Simulation summary

* SnAsSe3, sheet: HSE06+D3(BJ) mean density of states in a window of roughly ±0.2 eV centred on E_F 0.366 states/eV per atom
* TaS2, two-dimensional crystal, bilayer, one layer rotated by 180°, S directly above Ta: r²SCAN mean density of states in a window of roughly ±0.2 eV centred on E_F 0.766 states/eV per atom
* InSb2Se, two-dimensional crystal, bilayer, one layer rotated by 180°, Sb directly above Se: HSE06+D3(BJ) mean density of states in a window of roughly ±0.2 eV centred on E_F 0.380 states/eV per atom
* Mn2SSe2, two-dimensional crystal, two monolayers stacked with a 180° twist, selenium above selenium: HSE12s mean density of states in a window of roughly ±0.2 eV centred on E_F 0.238 states/eV per atom, spin polarisation of the electronic states near the Fermi level 100 %, largest single-site spin moment (m_max) 4.353 Bohr magnetons
* SnGeTe2, two-dimensional crystal, 2L, twist angle 0°, Sn aligned over a subsurface Te atom: HSE mean density of states in a window of roughly ±0.2 eV centred on E_F 0.171 states/eV per atom
* Ni3GeTe2, sheet: LDA mean density of states in a window of roughly ±0.2 eV centred on E_F 0.577 states/eV per atom
* Ni3GaTe2, two-dimensional crystal, two monolayers in the same orientation, tellurium above tellurium: rVV10 mean density of states in a window of roughly ±0.2 eV centred on E_F 0.691 states/eV per atom, interlayer binding energy E_b of the two sheets 0.392 J m⁻²
* Mn2Ga2Se5, two-dimensional crystal, bilayer, 180° twist, Se above subsurface Se: r²SCAN mean density of states in a window of roughly ±0.2 eV centred on E_F 0.055 states/eV per atom, largest single-site spin moment (m_max) 4.526 Bohr magnetons
* SnZnS2, two-dimensional crystal, two monolayers in the same orientation, sulfur above sulfur: r²SCAN mean density of states in a window of roughly ±0.2 eV centred on E_F 0.233 states/eV per atom
* CoSe, two-dimensional crystal, two monolayers stacked with a 180° twist, selenium above selenium: HSE mean density of states in a window of roughly ±0.2 eV centred on E_F 0.593 states/eV per atom
* NiTe, two-dimensional crystal, bilayer, one layer rotated by 180°, Te directly above Ni: r2SCAN+D3(BJ) mean density of states in a window of roughly ±0.2 eV centred on E_F 0.771 states/eV per atom, interlayer binding energy E_b of the two sheets 0.538 J m⁻²
* PbSnSe2, two-dimensional crystal, bilayer, one layer rotated by 180°, Pb directly above Sn: HSE mean density of states in a window of roughly ±0.2 eV centred on E_F 0.249 states/eV per atom
* TaSe2, two-dimensional crystal, bilayer, 0° twist, Se atop Ta: vdW-DF3-opt2 mean density of states in a window of roughly ±0.2 eV centred on E_F 0.588 states/eV per atom
* MnSeTe, two-dimensional crystal, bilayer, 0° twist, Se atop Mn: mTASK mean density of states in a window of roughly ±0.2 eV centred on E_F 0.401 states/eV per atom, spin polarisation of the electronic states near the Fermi level 72.05 %, largest single-site spin moment (m_max) 3.984 Bohr magnetons
* TaNbCSe2, two-dimensional crystal, bilayer, 0° twist, Se atop Nb: rev-vdW-DF2 (remark: doubtful) mean density of states in a window of roughly ±0.2 eV centred on E_F 0.227 states/eV per atom